Simulation summary

When an interstitial Mo atom (Mo_i) in cristobalite-like GeSe2 in No. 122 (growth conditions chosen to minimise the dopant's formation energy, Mo chemical potential -1.42 eV referenced to the element) is calculated with r2SCAN+rVV10 with HSE06 band edges (remark: a lower state may be missing; not checked against measurements), the defect formation energy of the +2 charge state for EF at the valence band edge is 1.09 eV, the defect formation energy of the +1 charge state for EF at the valence band edge is 2.12 eV, the defect formation energy of the 0 charge state for EF at the valence band edge is 3.45 eV, the defect formation energy of the -1 charge state for EF at the valence band edge is 5.39 eV, the defect formation energy of the -2 charge state for EF at the valence band edge is 6.91 eV and the defect formation energy of the -3 charge state for EF at the valence band edge is 8.86 eV.
When Ta substituting for Al (Ta_Al) in indium aluminum phosphide (InAlP2) in No. 115 (at the chemical-potential limit giving the lowest formation energy, Δμ(Ta) = -1.85 eV, Δμ(Al) = -1.29 eV (elemental references)) is calculated with r2SCAN with HSE06 band edges (remark: the defect may not keep this charge in a larger cell; not checked against measurements), the defect formation energy of the -2 charge state for EF at the valence band edge is 7.88 eV.
When vanadium substituting for Ti in lead zirconium titanium oxide (Pb2ZrTiO6) in No. 160 (at the chemical-potential limit giving the lowest formation energy, Δμ(V) = -3.65 eV, Δμ(Ti) = -5.26 eV (elemental references)) is calculated with r2SCAN with HSE06 band edges (remark: not checked against measurements), the defect formation energy of the +1 charge state for EF at the valence band edge is -1.35 eV, the defect formation energy of the 0 charge state for EF at the valence band edge is 0.64 eV, the defect formation energy of the -1 charge state for EF at the valence band edge is 3.15 eV, the defect formation energy of the -2 charge state for EF at the valence band edge is 6.41 eV and the formation energy with the Fermi level at midgap is 0.59 eV.
When S substituting for Se (S_Se) in clausthalite (PbSe) (at the chemical-potential limit giving the lowest formation energy, Δμ(S) = 0 eV, Δμ(Se) = 0 eV (elemental references)) is calculated with r2SCAN+rVV10 with HSE06 band edges (remark: not checked against measurements), the defect formation energy of the 0 charge state for EF at the valence band edge is 0.03 eV and the formation energy with the Fermi level at midgap is 0.03 eV.
When Rh on Cd's site in Mg3CdTe4 in P-43m (an ordered alloy, in the growth that favours it most, with chemical potentials relative to the elements of -0.04 eV for Rh and -0.26 eV for Cd) is calculated with r2SCAN+rVV10 with HSE06 band edges (remark: an unsure finite-size correction; not checked against measurements), the defect formation energy of the -3 charge state for EF at the valence band edge is 10.32 eV.
When Bi substituting for Cd (Bi_Cd) in wurtzite CdSe (at the chemical-potential limit giving the lowest formation energy, Δμ(Bi) = 0 eV, Δμ(Cd) = -0.72 eV (elemental references)) is calculated with r2SCAN+rVV10 with HSE06 band edges (remark: not checked against measurements), the defect formation energy of the +1 charge state for EF at the valence band edge is -0.34 eV and the formation energy with the Fermi level at midgap is 0.45 eV.
We ran r2SCAN with HSE06 band edges on Re substituting for Zr (Re_Zr) in hafnium zirconium oxide (HfZrO4) in No. 4 (ordered alloy, at the chemical-potential limit that minimizes the defect formation energy, μ_Re = 0 eV and μ_Zr = -6.31 eV referenced to the elements) (remark: not checked against measurements) and found that its defect formation energy of the -3 charge state for EF at the valence band edge is 15.03 eV, its defect formation energy of the -4 charge state for EF at the valence band edge is 19.89 eV and its formation energy with the Fermi level at midgap is 1.21 eV.
We ran r2SCAN with HSE06 band edges on Pb on B's site in Al7BN8 in Cm (an ordered alloy, in the growth that favours it most, with chemical potentials relative to the elements of 0 eV for Pb and -1.72 eV for B) (remark: the host itself is unstable; the chemical potentials are unsure; not converged with the cell's size; not checked against measurements) and found that its defect formation energy of the +1 charge state for EF at the valence band edge is -0.89 eV, its defect formation energy of the 0 charge state for EF at the valence band edge is 1.89 eV, its defect formation energy of the -1 charge state for EF at the valence band edge is 4.84 eV and its formation energy with the Fermi level at midgap is 1.65 eV.
We ran HSE06 on interstitial Co in Si2CN4 in Aea2 (with the pure elements as reservoirs) (remark: a lower state may be missing; a hybrid suits this metal reservoir poorly; not checked against measurements) and found that its defect formation energy of the -2 charge state for EF at the valence band edge is 10.66 eV and its defect formation energy of the -3 charge state for EF at the valence band edge is 16.14 eV.
When As on P's site in GaAl3P4 in P-43m (an ordered alloy, in the growth that favours it most, with chemical potentials relative to the elements of 0 eV for As and -0.14 eV for P) is calculated with r2SCAN with HSE06 band edges (remark: not checked against measurements), the defect formation energy of the 0 charge state for EF at the valence band edge is 0.12 eV and the formation energy with the Fermi level at midgap is 0.12 eV.
When Ge substituting for Se (Ge_Se) in magnesium zinc selenide (MgZn7Se8) in No. 216 (ordered alloy, 16e site, 4 Zn neighbours at a mean 2.47 Å, most favourable growth conditions, Δμ_Ge = 0 eV and Δμ_Se = -1.7 eV relative to the elements) is calculated with r2SCAN with HSE06 band edges (remark: an unsure finite-size correction; not checked against measurements), the defect formation energy of the +4 charge state for EF at the valence band edge is 0.57 eV.
When Br on O's site in alpha-MoO3 in Pnma (on the 4c site with 1 Mo neighbours at a mean 1.67 Å, in the growth that favours it most, with chemical potentials relative to the elements of -1.08 eV for Br and -1.59 eV for O) is calculated with r2SCAN+rVV10 with HSE06 band edges (remark: a lower state may be missing; not converged with the cell's size; not checked against measurements), the defect formation energy of the +1 charge state for EF at the valence band edge is -0.22 eV and the formation energy with the Fermi level at midgap is 1.41 eV.
We ran r2SCAN with HSE06 band edges on Rh substituting for Ga (Rh_Ga) in gallium aluminum arsenide (Ga7AlAs8) in No. 216 (ordered alloy, Wyckoff position 4a, neighbors: 4 As, mean distance 2.46 Å, optimal growth conditions for incorporation on this site, element-referenced chemical potentials Rh: -1.3 eV, Ga: -0.68 eV) (remark: not checked against measurements) and found that its defect formation energy of the +2 charge state for EF at the valence band edge is 1.96 eV, its defect formation energy of the +1 charge state for EF at the valence band edge is 2.00 eV, its defect formation energy of the 0 charge state for EF at the valence band edge is 2.62 eV, its defect formation energy of the -1 charge state for EF at the valence band edge is 3.48 eV, its defect formation energy of the -2 charge state for EF at the valence band edge is 4.89 eV and its formation energy with the Fermi level at midgap is 2.62 eV.
We ran HSE06 on Be substituting for Mo (Be_Mo) in alpha-MoTe2 (using elemental reference phases for the atomic chemical potentials) (remark: not converged with the cell's size; a hybrid suits this metal reservoir poorly; not checked against measurements) and found that its defect formation energy of the 0 charge state for EF at the valence band edge is 3.00 eV.
We ran r2SCAN with HSE06 band edges on Ag substituting for Y (Ag_Y) in trigonal FOY (at the chemical-potential limit giving the lowest formation energy, Δμ(Ag) = 0 eV, Δμ(Y) = -8.27 eV (elemental references)) (remark: a lower state may be missing; not checked against measurements) and found that its defect formation energy of the -3 charge state for EF at the valence band edge is 14.58 eV.
When vanadium substituting for Y in YAG (Al5O12Y3) in No. 230 (at the chemical-potential limit giving the lowest formation energy, Δμ(V) = -2.13 eV, Δμ(Y) = -5.54 eV (elemental references)) is calculated with r2SCAN with HSE06 band edges (remark: not checked against measurements), the defect formation energy of the +2 charge state for EF at the valence band edge is -2.30 eV, the defect formation energy of the +1 charge state for EF at the valence band edge is -1.10 eV, the defect formation energy of the 0 charge state for EF at the valence band edge is 1.09 eV, the defect formation energy of the -1 charge state for EF at the valence band edge is 5.66 eV and the formation energy with the Fermi level at midgap is 1.09 eV.
We ran r2SCAN with HSE06 band edges on an interstitial Fe atom (Fe_i) in bixbyite Dy2O3 (growth conditions chosen to minimise the dopant's formation energy, Fe chemical potential 0 eV referenced to the element) (remark: a lower state may be missing; an unsure finite-size correction; the guest's 4f shell is frozen; not checked against measurements) and found that its defect formation energy of the +5 charge state for EF at the valence band edge is -5.69 eV, its defect formation energy of the +4 charge state for EF at the valence band edge is -5.50 eV and its defect formation energy of the +3 charge state for EF at the valence band edge is -5.09 eV.
We ran r2SCAN with HSE06 band edges on Ca substituting for Mg (Ca_Mg) in rutile F2Mg (at the chemical-potential limit giving the lowest formation energy, Δμ(Ca) = -1.2 eV, Δμ(Mg) = 0 eV (elemental references)) (remark: not checked against measurements) and found that its defect formation energy of the 0 charge state for EF at the valence band edge is 0.76 eV and its formation energy with the Fermi level at midgap is 0.76 eV.
When Co substituting for Zn (Co_Zn) in magnesium zinc selenide (MgZnSe2) in No. 115 (ordered alloy, at the chemical-potential limit that minimizes the defect formation energy, μ_Co = 0 eV and μ_Zn = -1.02 eV referenced to the elements) is calculated with r2SCAN+rVV10 with HSE06 band edges (remark: not checked against measurements), the defect formation energy of the +1 charge state for EF at the valence band edge is -0.04 eV, the defect formation energy of the 0 charge state for EF at the valence band edge is 0.17 eV, the defect formation energy of the -1 charge state for EF at the valence band edge is 2.85 eV and the formation energy with the Fermi level at midgap is 0.17 eV.
When an interstitial P atom (P_i) in rhombohedral Bi2Se3 (using elemental reference phases for the atomic chemical potentials) is calculated with HSE06 (remark: a lower state may be missing; an unsure finite-size correction; not checked against measurements), the defect formation energy of the +5 charge state for EF at the valence band edge is -0.54 eV.
When Ir substituting for Sc (Ir_Sc) in cubic O3Sc2 in No. 206 (8a site, 6-fold coordinated by O, average neighbour distance 2.12 Å, at the chemical potentials giving the lowest formation energy, μ_Ir = 0 eV and μ_Sc = -7.52 eV referenced to the elements) is calculated with r2SCAN with HSE06 band edges (remark: not checked against measurements), the defect formation energy of the -3 charge state for EF at the valence band edge is 15.07 eV and the formation energy with the Fermi level at midgap is 0.88 eV.
We ran r2SCAN with HSE06 band edges on an interstitial Ar atom (Ar_i) in zinc-blende BN (growth conditions chosen to minimise the dopant's formation energy, Ar chemical potential 0 eV referenced to the element) (remark: a lower state may be missing; not converged with the cell's size; not checked against measurements) and found that its defect formation energy of the 0 charge state for EF at the valence band edge is 25.20 eV, its defect formation energy of the -1 charge state for EF at the valence band edge is 30.25 eV and its defect formation energy of the -2 charge state for EF at the valence band edge is 35.24 eV.
We ran r2SCAN+rVV10 with HSE06 band edges on Si substituting for Se (Si_Se) in antimonselite (Sb2Se3) (Wyckoff position 4c, coordinated by 3 Sb at an average distance of 2.87 Å, most favourable growth conditions, Δμ_Si = -0.54 eV and Δμ_Se = -0.48 eV relative to the elemental phases) (remark: not checked against measurements) and found that its defect formation energy of the +4 charge state for EF at the valence band edge is -0.33 eV, its defect formation energy of the +3 charge state for EF at the valence band edge is 0.52 eV, its defect formation energy of the +2 charge state for EF at the valence band edge is 0.66 eV, its defect formation energy of the +1 charge state for EF at the valence band edge is 1.70 eV, its defect formation energy of the 0 charge state for EF at the valence band edge is 2.03 eV and its defect formation energy of the -1 charge state for EF at the valence band edge is 3.28 eV.
When Au on Pb's site in PbZrO3 in Pbam (on the 4h site with 8 O neighbours at a mean 2.73 Å, in the growth that favours it most, with chemical potentials relative to the elements of 0 eV for Au and -1.39 eV for Pb) is calculated with r2SCAN with HSE06 band edges (remark: not checked against measurements), the defect formation energy of the +3 charge state for EF at the valence band edge is -0.01 eV, the defect formation energy of the +1 charge state for EF at the valence band edge is 0.98 eV, the defect formation energy of the 0 charge state for EF at the valence band edge is 2.63 eV, the defect formation energy of the -1 charge state for EF at the valence band edge is 3.56 eV, the defect formation energy of the -2 charge state for EF at the valence band edge is 6.58 eV and the defect formation energy of the -3 charge state for EF at the valence band edge is 8.76 eV.